DFT-r2SCAN run on Ti3GaC (Cmmm) finished: ⟨q_Bader⟩(Ti) = 1.24 e, ⟨q_Bader⟩(Ga) = -1.45 e, ⟨q_Bader⟩(C) = -2.27 e
DFT-r2SCAN run on La6OsO12 (R-3) finished: ⟨q_Bader⟩(La) = 2.13 e, ⟨q_Bader⟩(Os) = 2.55 e, ⟨q_Bader⟩(O) = -1.28 e
r2SCAN+rVV10 run on C5H9NO (P2_1/c) finished: ⟨q_Bader⟩(C) = 0.43 e, ⟨q_Bader⟩(H) = 0.05 e, ⟨q_Bader⟩(O) = -1.27 e, ⟨q_Bader⟩(N) = -1.29 e
r2SCAN+U run on MgCoO(PO4) (P-1) finished: ⟨q_Bader⟩(Mg) = 1.78 e, ⟨q_Bader⟩(Co) = 1.80 e, ⟨q_Bader⟩(P) = 3.87 e, ⟨q_Bader⟩(O) = -1.49 e
r2SCAN+U run on La2MnAlO6 (P4/mmm) finished: ⟨q_Bader⟩(La) = 2.16 e, ⟨q_Bader⟩(Mn) = 1.81 e, ⟨q_Bader⟩(Al) = 2.59 e, ⟨q_Bader⟩(O) = -1.46 e
r2SCAN+U run on LiMnV(PO4)3 (P-1) finished: ⟨q_Bader⟩(Li) = 0.91 e, ⟨q_Bader⟩(Mn) = 2.01 e, ⟨q_Bader⟩(V) = 2.49 e, ⟨q_Bader⟩(P) = 3.90 e, ⟨q_Bader⟩(O) = -1.43 e
DFT-r2SCAN run on Zr3Ag5 (P4/mmm) finished: ⟨q_Bader⟩(Zr) = 0.45 e, ⟨q_Bader⟩(Ag) = -0.27 e
DFT-r2SCAN run on wallisite (TlPbCuAs2S5) finished: ⟨q_Bader⟩(Tl) = 0.66 e, ⟨q_Bader⟩(Pb) = 1.11 e, ⟨q_Bader⟩(Cu) = 0.51 e, ⟨q_Bader⟩(As) = 0.80 e, ⟨q_Bader⟩(S) = -0.78 e